Computed values

K2NiF4-type Rb₂MgF₄(100) surface (space group #139), terminated by Rb₂MgF₄ over Rb₂MgF₄ / r2SCAN meta-GGA / surface energy 0.46 J/m2
Mg₄Ag₂In₅ intermetallic (space group #10), (101̄) surface, terminated by In over Mg / r2SCAN meta-GGA / surface energy 0.60 J/m2
La₃Y₂Mg₃ intermetallic (space group #71), (013) surface, terminated by half a layer of Mg over Mg and Y / r2SCAN meta-GGA / surface energy 0.90 J/m2
Zn2NiO4 (space group Imma), (101) surface, ending in half a plane of Zn over Zn and 4 O / r2SCAN meta-GGA / surface energy 1.25 J/m2
nickel bismuthide (NiBi) (space group #63), (110) surface, terminated by Bi over Ni / r2SCAN meta-GGA / surface energy 0.58 J/m2
calcium iridium boride (Ca₂Ir₅B₄) (space group #69), (111) surface, terminated by half a layer of Ir over Ca / r2SCAN meta-GGA / surface energy 2.13 J/m2
LiBeSb (space group P63mc), (10-10) surface, ending in half a plane of Li over BeSb / r2SCAN meta-GGA / surface energy 0.67 J/m2
scandium aluminum nitride (Sc₆Al₂N) (space group #225), (110) surface, terminated by half a layer of Sc over Sc₂Al₂N / r2SCAN meta-GGA / surface energy 1.57 J/m2
BaNiIn (space group C2/m), (100) surface, ending in In over Ba / r2SCAN meta-GGA / surface energy 0.45 J/m2
rhodium boride (Rh₂B) (space group #62), (100) surface, terminated by B over Rh / r2SCAN meta-GGA / surface energy 2.01 J/m2
TiAl3-type NbGa₃(112) surface, terminated by NbGa₃ over NbGa₃ / r2SCAN meta-GGA / surface energy 1.36 J/m2
ordered Mg₀.₇₅Hg₀.₂₅Se(110) surface (space group #31), terminated by MgSe over MgSe and MgSe / r2SCAN+rVV10 / surface energy 0.58 J/m2